When the reaction OMe* → O* + CH3* (ligand's decomposition on a metal; following MeOH → OMe* + H) on uncovered Rh(111) surface (0.99 nm² cell) is calculated with rev-vdW-DF2//r²SCAN+rVV10 (remark: not checked against measurements; its electronic state is in doubt; r2SCAN+rVV10's magnetism here may be an artefact), the net energy change on reaction, ΔE is 0.05 eV and the ΔE to the best-site product found is -0.17 eV.
We ran r²SCAN+rVV10 on one CH4 molecule in hydrogenated amorphous silicon carbonitride (SiCN:H) with 21% H (modelled as Si46N32C26H28) (at one cell's bottleneck, in a ring of 8 Si, 4 C and 4 N atoms, centred 1.51 Å from the nearest atom of the undisturbed glass, closest contact H to H 1.81 Å) (remark: not checked against measurements; the glass is a bond-switching model; for the intact gas, which may also react with the glass) and found that its overall permeation barrier along the optimal minimum-energy path (MEP) through the glass, referenced to the isolated gas species is 2.44 eV, its diffusion energy barrier ΔE_diff (top of the easiest pathway through the glass, with the lowest-energy site as zero) is 2.85 eV and its zero-point energy correction to the permeation barrier is 0.14 eV.
We ran r2SCAN on interstitial C in alpha-quartz SiO2 (P3221) (net spin 1 μB at charge +1 and 0 μB at charge 0) (remark: one charge is never the lowest (negative U); the same atoms are lower as another defect) and found that its mass-weighted structural difference ΔQ = (Σ m_i ΔR_i²)^½ between charge states +1 and 0 is 1.50 amu^½ Å and its largest atomic displacement between the +1 and 0 charge states is 0.11 Å.
We ran binary-encounter-Bethe (BEB) theory on Hartree-Fock orbitals with an ωB97M-V threshold on gaseous Fe(CO)3(SMe2) (name: tricarbonyl(dimethyl sulfide)iron) (remark: not checked against measurements; Hartree-Fock's electronic state may differ from DFT's; a ground state's spin is unsure) and found that its peak total electron-impact ionisation cross-section is 19.0 Å² and its electron energy at the peak of the ionisation cross section is 90 eV.